| Compound | Space group | Method | Formation energy [eV per atom] |
|---|---|---|---|
| ZrRuRhGa | F-43m, no. 216 | LDA | -0.78 |
| MgHgSe2 | Pmn21 | HSE06 | -0.86 |
| NaAgAl2S4 | I-4, no. 82 | PBEsol | -0.98 |
| TiPdSi2 | Pmn21 | PET-OMat-S (machine-learned potential) | -0.52 |